| Formula | Case | Functional | Remark | Zero-field splitting D (spin-spin part only) [MHz] | Size of the zero-field splitting E (spin-spin part only) [MHz] |
|---|---|---|---|---|---|
| 4H-silicon carbide | Zn atom occupying a Si lattice site (Zn_Si), 4H phase, S = 3/2 center at the Si h site, net charge +1 e, local symmetry close to C_3v | r2SCAN on HSE06 geometries | such values missed their lab check; not corrected for spin contamination; values under 150 MHz may be the supercell's | 101 | 0.00 |